First-principles data

r2SCAN run on chromium disilicide (CrSi2) in P6222, C40 phase, under uniaxial tensile stress along [2-1-10] finished: ρv² of the slowest elastic wave at 15% elongation = 31.7 GPa
r2SCAN run on amorphous Ga-Zn mixed oxide with a molar Ga-to-Zn ratio of 1:1, Ga atom (bonded to 4 O; 2.41 Å from the defect) at interstitial H (charge +1; as a hydroxyl; nearest metals Zn at 2.3 Å, Zn at 2.3 Å, Ga at 2.4 Å, Zn at 2.5 Å and Ga at 3.0 Å) (remark: such values missed their lab check; a learned potential made the glass) finished: C_Q(⁷¹Ga) = 19.4 MHz, electric-field-gradient (EFG) asymmetry η = 0.88
HSE06 on r2SCAN geometries run on Se-substituted InN (P63mc, N-site dopant fraction 6.25%, dopant concentration 2.0×10²¹ cm⁻³), periodically repeated neutral dopants, lattice constants fixed at the undoped r2SCAN values, no SOC (remark: not checked against measurements) finished: Fermi level position above the conduction band edge of the undoped host in the rigid-band approximation (RBA) at the same electron count = 2.099 eV, electronic density of states at EF from the undoped band structure, rigidly filled with the same number of conduction electrons = 2.7e+21 per eV per cm³
PBEsol run on boundary diffusion of V in hcp Ru along the (10-12)[1-210] symmetric tilt boundary (remark: the same calculation in r2SCAN missed its lab check; may depend on the cell's width) finished: minimum activation energy over directions, referenced to bulk diffusion = -1.17 eV, ΔQ + E_seg for the direction of lowest activation energy, with ΔQ = Qgb − Q_bulk = -1.58 eV
r2SCAN run on amorphous In-Zn mixed oxide with a molar In-to-Zn ratio of 5:1, O atom (bonded to 4 In; 3.05 Å from the defect) at interstitial H (charge +1; as a hydroxyl; nearest metals In at 2.7 Å, Zn at 2.7 Å, In at 2.8 Å, In at 2.9 Å and In at 3.2 Å) (remark: such values missed their lab check; a learned potential made the glass; includes a lasting rearrangement of the glass) finished: C_Q (e²qQ/h) of ¹⁷O = 2.99 MHz, electric-field-gradient (EFG) asymmetry η = 0.26
ωB97X-D3(BJ) run on the transition state of the gas-phase ligand exchange SiH2F2 + BH3 → SiH3F + BH2F, singlet path finished: absolute value of the imaginary frequency = 199 cm⁻¹, r_Si–B (extra reactant–reactant bond) = 2.36 Å, MBO of the extra Si–B bond between the two reactants = 0.20, overall charge on the first reactant's atoms by Hirshfeld (stockholder) partitioning = 0.09 e
PBEsol run on ZrO2 (polar orthorhombic Pca2₁) doped with Ga on 6.25% of the cation sublattice and charge-balanced by vacancies on 1.56% of O sites, epitaxially strained to the (111) plane of the polar phase at +1% biaxial strain, in its own lowest-energy orientation, single Zr30Ga2O63 SQS (remark: not checked against measurements) finished: shortest lattice parameter of the pseudocubic cell = 5.053 Å, intermediate axis length of the pseudocubic unit cell = 5.075 Å, longest pseudocubic lattice constant = 5.274 Å
r2SCAN+rVV10 run on (111) surface of iridium with 25% of its fcc hollows occupied by oxygen in a 2×2 superstructure, surface Ir atom (bonded to 9 Ir, and to Cl of the adsorbate; 1.2 Å below the adsorbate-free surface's top heavy atom) beside intact adsorbed SiMe2Cl2, areal coverage of 0.98 per square nanometer (remark: at best metastable, as a reacted form is lower) finished: length of the shortest iridium–iridium bond = 2.72 Å, maximum bond distance r_max(Ir–Ir) = 2.73 Å, Ir(surface)-Cl(adsorbate) bond distance = 2.55 Å
LDA run on monoclinic (P21/c) Hf0.25Zr0.75O2 with Sc on 12.5% of the cation sites and compensating vacancies on 3.12% of the O sites, stress-free, one quasi-random Zr21Hf7Sc4O62 cell (remark: not checked against measurements) finished: shortest lattice parameter of the pseudocubic cell = 5.093 Å, intermediate axis length of the pseudocubic unit cell = 5.145 Å, longest pseudocubic lattice constant = 5.232 Å
r2SCAN+rVV10 run on Ge(110) with a monolayer of H (one on each outermost Ge atom), etch step (*Ge)(*GeH)2Ge(NH2) + HCl(g) → (*Ge)(*GeH)GeCl(NH2) + *GeH2 (HCl breaking the Ge-Ge chain bond), cell area 1.36 nm² finished: zero-point correction to the barrier measured from the separated reactants = 0.00 eV, ZPE correction to the reaction energy (separated reactants → product) = 0.06 eV
HSE06 ΔSCF on r2SCAN+rVV10 geometries run on bare zinc-blende ZnS(110), surface Zn atom (bonded to 2 S, and to 2 Cl of the adsorbate; 0.3 Å below the adsorbate-free surface's top heavy atom) beside reacted SiCl4 (split into Cl3Si (on S and Zn) and Cl (on Zn)), coverage 0.82 per nm² (remark: its lab check passed, but had no case like this; other products may be lower) finished: binding energy offset of the zinc 2p3/2 photoemission peak from the substrate's own peak = 0.50 eV
r2SCAN run on platinum dialuminide (PtAl2) in Fm-3m, substitutional C on the Pt site (remark: not checked against measurements; a lower pair with a displaced host atom isn't counted) finished: ΔEf relative to the most stable C site (Pt-rich limit set by E_f = 0 for a native defect) = 0.07 eV
r2SCAN run on Ni-doped Al Σ5 (310)[001] symmetric tilt grain boundary (fcc), solute on the Al site 1.8 Å away from the interface plane, boundary area of 1.01 nm² per solute atom (remark: this method missed its lab check; may depend on the cell's size) finished: E_seg vs. substitutional solute in bulk Al (E_seg < 0: segregation favored) = -0.16 eV
harmonic transition-state theory on rev-vdW-DF2 run on elementary step cyclo[CH(O)CHCH2CH2CHCH]* → cyclo[CH(O)CHCHCH2CHCH]* + H* on the Rh(100) surface (remark: this method missed its lab check on barriers) finished: log10 of the rate constant of the forward reaction in s⁻¹ at 200 °C = 10.9, log10 of the rate constant of the forward reaction in s⁻¹ at 300 °C = 11.2, log10 of the rate constant of the forward reaction in s⁻¹ at 400 °C = 11.4, base-10 logarithm of the per-site reverse rate constant in s⁻¹ at 300 °C and unit coverages = 5.8
r2SCAN run on a-InGaZnO4 (low density, 5.24 g/cc), O atom (bonded to 2 Ga and 1 Zn; 2.50 Å from the defect) at interstitial H (charge -1; as a hydroxyl; nearest metals Zn at 2.5 Å, Zn at 2.6 Å, In at 2.8 Å, Ga at 2.9 Å and Zn at 3.1 Å) (remark: not checked against measurements; a learned potential made the glass; the structure isn't a minimum in HSE06; metals trap two of the electrons, and in HSE06 such forms are almost never as stable as charge +1; without the cell's charged background, about 0.2 eV higher per unit of positive charge; with the core hole its sign may differ) finished: ΔEB(O 1s, initial state) with respect to the pristine-film O average = 0.52 eV, initial-state chemical shift of the O 1s XPS binding energy from the same atom's defect-free value = 0.46 eV
PBEsol ΔSCF on HSE06 geometries run on fully strained Si0.5Ge0.5 epilayer on (001)-oriented silicon, Si atom (bonded to 2 Si at 2.35 to 2.41 Å and 1 Ge at 2.40 Å; 2.1 Å from the defect's centre; 6.2 Å into the Si0.5Ge0.5 from the interface) at a Ge vacancy (charge -1; spin moment 1 μB; 4.9 Å into the Si0.5Ge0.5 from the interface) in a stack (remark: atoms' shifts narrowly missed their lab check; one small model of the interface; the frozen core made Si's shifts 12% too large in test molecules) finished: initial-state contribution to the Si 2p core-level shift relative to the same atom without the defect = -0.31 eV, Si 2p ΔBE, final-state part (with defect minus without, same atom) = -0.39 eV
rev-vdW-DF2 run on bilayer of MoSiGeN4 (N-Si-N-Mo-N-Ge-N from the bottom) in AbBcBbA CbBaBbC stacking, bottom-up stacking notation, uppercase anions (remark: not checked against measurements) finished: valence band maximum with respect to the top-surface vacuum level = -5.948 eV, E_CBM w.r.t. the vacuum above the top surface = -5.097 eV
HSE06 ΔSCF on r2SCAN+rVV10 geometries run on clean m-HfO2(-111), C atom (bonded to 3 H and C; 3.8 Å above the adsorbate-free surface's top heavy atom; one of 2 alike) of intact adsorbed SiH3(NiPr2), areal coverage of 0.76 per square nanometer (remark: not checked against measurements; at best metastable, as a reacted form is lower) finished: C 1s XPS chemical shift referenced to the C atom bonded to C and 3 H in the free SiH3(NiPr2) molecule = -0.60 eV
RPBE at r2SCAN's lattice run on wurtzite GaN in P63mc, Ca on Ga's site next to F on N's site, charge +1, Cs symmetry, local vibrational mode: the only one, mainly a stretch of Ca-F, in a phonon gap (remark: its lab check passed, but had no case like this) finished: vibrational frequency in the harmonic approximation = 409 cm⁻¹
r2SCAN+rVV10 run on a shorted capacitor of polar (Pca21) ZrO2 (001) between W(110) electrodes, 8 cation planes thick, bcc W strained to fit the film, abrupt single-domain model, polarization counted from cubic fluorite, with 1/2 F added for each outermost cation at its top interface, polarized away from the top interface, at the interface that the polarization points away from (remark: not checked against measurements) finished: N_contacts/A for Zr(film)–W(electrode) = 23.8 per nm², minimum d(Zr–W) across the interface (film Zr, electrode W) = 3.16 Å, mean interfacial bond length between film Zr and electrode W = 3.61 Å
r2SCAN+rVV10//rev-vdW-DF2 run on hydrogen loss from adsorbed CH3CN (CH3CN* → CH2CN* + H*) on the Ni/Si-terminated NiSi(010) slab with bulk axes b < a < c (remark: the same calculation in rev-vdW-DF2 missed its lab check) finished: Ea from the adsorbed reactant = 1.21 eV, saddle-point energy with respect to the gaseous reactant = -0.80 eV
r2SCAN+rVV10 run on glassy GeSe2, one HF molecule, transition state at a single cell's bottleneck: centre to nearest atom of the empty glass 2.07 Å, shortest guest–glass separation H···Se 2.05 Å (remark: a learned potential made the glass; a lower path may be missing) finished: total Bader charge of the molecule = -0.11 e, molecular bond distance d_mol = 0.962 Å, maximum displacement d_max of any glass atom = 0.87 Å, strain energy of the glass network = 0.37 eV
RPBE//rev-vdW-DF2 run on NbSi2(10-12) surface reaction NbBr5* → NbBr4* + Br* (Si-terminated slab, 13.7 at./nm² of preadsorbed Si), supercell area of 1.53 nm² (remark: the surface itself rearranges; the layer has a lower arrangement that the search missed; the barrier may be too high, as the path starts above the reactants' lowest state) finished: Ea from the adsorbed reactant = 0.57 eV
r2SCAN+rVV10 run on fluorinated (110) surface of rutile SnO2 bearing 9.3 F atoms per nm², ligand transfer F* + TiCl4 → Cl* + TiFCl3, which hands Cl to a top Sn atom (originally bonded to 5 O and 1 F), 1.29 nm² supercell (remark: sensitive to the slab's thickness) finished: r(Cl–Sn) for the newly formed bond, product = 2.31 Å
LC-ωPBE-D3(BJ)/SMD//B3LYP-D4 run on aqueous oxidation of the Si-H bond of Si(SiH3)3-H (a cluster model of silicon) by H2O2 with HF, +3 explicit H2O, [preassociated etchant] = 1 M, one-step oxidation (remark: this method missed its lab check) finished: activation free energy at 25 °C (largest rise from the reactants or any earlier minimum) = 164.2 kJ/mol, lg(k/s⁻¹) per bond from Eyring theory at 25 °C and c(preassociated etchant) = 1 mol/L = -16.0
r2SCAN with semicore states run on non-crystalline In–Ga–Zn oxide with [In]:[Ga]:[Zn] = 1:3:2, O atom (bonded to 2 Ga and 1 Zn at 1.82 to 1.99 Å), defect-free quenched configuration #6 (remark: such values missed their lab check; a learned potential made the glass) finished: C_Q (e²qQ/h) of ¹⁷O = -4.53 MHz
HSE06 run on magnesium oxide (MgO), substitutional Co on the Mg site, charge +2, spin 1/2, about D3d symmetry, nucleus: O with 6 Mg at 2.09 to 2.12 Å, 3.62 Å from the atom with the most spin, mean of 6 alike finished: ¹⁷O principal hyperfine coupling constant (smallest in magnitude) = -0.12 MHz, intermediate-magnitude principal value of the ¹⁷O hyperfine tensor = 0.12 MHz, ¹⁷O principal hyperfine coupling constant (largest in magnitude) = -0.84 MHz, core-polarization contribution to the ¹⁷O isotropic hyperfine coupling constant = 0.11 MHz
r2SCAN run on Ag on Ru's site in amorphous Ru46W28N26, mean over sites (remark: a learned potential made the glass) finished: net Bader charge of Ag = -0.12 e, volume of the Bader basin of Ag = 15.4 Å3, Ag magmom = 0 μB, minimum interatomic distance to Ag = 2.44 Å
r2SCAN run on single interstitial Ir atom in a-SiBCN:H with 8% H, charge state -1, averaged over the lowest-energy site in each cell (remark: this method missed its lab check; the glass is a bond-switching model; the guest binds to a flaw of the glass in some cells) finished: minimum interatomic distance to Ir = 2.04 Å
PBEsol on r2SCAN geometries run on ditungsten carbide (W2C) in P-31m, Mg impurity, chemical-potential range limited by precipitation of the pure elements or by vacancies forming spontaneously, without other compounds as competing phases (remark: the same calculation in r2SCAN missed its lab check) finished: equilibrium Ea for W-vacancy-assisted diffusion from the ground-state site, W-rich = 5.04 eV, activation energy for W-vacancy-mediated diffusion at equilibrium under C-rich conditions, referenced to the most stable site = 4.94 eV
PBEsol run on TiO2 in P42/mnm, rutile-type structure, in shear on (001) along [010], other stresses relaxed (remark: the same calculation in r2SCAN missed its lab check; in r2SCAN an instability sets in before the peak) finished: ideal shear strength (first maximum of the true stress) = 32.1 GPa
r2SCAN+rVV10 on rescaled r2SCAN geometries run on titanium monosilicide (TiSi) in Pnma, helium trapped by the silicon vacancy (remark: not checked against measurements) finished: log₁₀(N_vac/N_host) for a trapped He fraction of 0.5 at T = 100 °C = -39.8, log₁₀(N_vac/N_host) for a trapped He fraction of 0.5 at T = 400 °C = -22.1, log₁₀(N_vac/N_host) for a trapped He fraction of 0.5 at T = 800 °C = -14.0